Lu$_4$Sc$_2$IrO$_{12}$ (No. 1) was studied in mBEEF (remark: doubtful: it includes the strain energy of another functional's geometry), where its ΔE$_{mix}$ vs. R-3 Sc$_6$IrO$_{12}$ and R-3 Lu$_6$IrO$_{12}$ equals 3.867 meV per atom.

Within PBEsol, Co substituting for Ru in YRuP (P-62m) (1 in 9) is found to have a substitution energy of 0.44 eV.

Within HISS, a (110)-oriented surface of MgY$_2$Ag (No. 123) (film 7.8 angstroms in thickness) is found to have an average DOS within approximately ±0.2 eV of the Fermi level of 0.934 states/eV per atom.

SnPtSSe3 (Cm) was studied in LDA (remark: doubtful: it includes the strain energy of another functional's geometry), where its E$_{form}$ equals -0.42 eV per atom.

A (010)-oriented surface of ScCuSnSe$_2$Te (No. 63) (film 13.4 angstroms in thickness) was studied in HSE06, where its calculated E$_g$ (direct) equals 0.549 eV.

Within HSE06, a neutral Ge interstitial in Sr2IrPt3Ge4 (P-4m2) (30-atom cell, from the pure elements) (remark: doubtful: it includes the strain energy of another functional's geometry) is found to have a defect formation enthalpy ΔH$_f$ of 2.54 eV.

Within HSE12s, a (110)-oriented surface of HfZr$_3$VN$_5$ (No. 107) (film 9.0 angstroms in thickness) (remark: not the ground state) is found to have a largest local spin magnetic moment μ$_{spin}$ of 2.239 μ_B.

Within PET-OMat-S (machine-learned potential), LaLu$_3$Ni$_4$Sn$_2$ (No. 38) is found to have an E$_{form}$ of -0.59 eV per atom.

Within PBEsol, SnPbGe4Si10 (Amm2) (remark: doubtful) is found to have a CBM effective mass of 0.18 mₑ.

Within r²SCAN, Ti substituting for Ca (next to 3 Ca, 1 Mg and 12 Pd) in Ca3MgPd8 (R3m) (1 in 12) is found to have an average DOS within approximately ±0.4 eV of the Fermi level of 0.558 states/eV per atom, a spin polarization near the Fermi level of 1.84 %, a total spin magnetic moment of the cell of 1.487 μ_B and a largest local spin magnetic moment μ$_{spin}$ of 1.058 μ_B.

Within HLE17, MoTaAs$_3$ (No. 12) is found to have an average DOS within approximately ±0.4 eV of the Fermi level of 0.503 states/eV per atom.

Within HSE06+D3(BJ), a substitutional I impurity at the S site (site 4 of 4) in 6R-tantalum(IV) sulfide (substitution level 1/16) (remark: doubtful: this method may have relaxed the cell to another structure than the given one) is found to have an average DOS within approximately ±0.4 eV of the Fermi level of 0.356 states/eV per atom.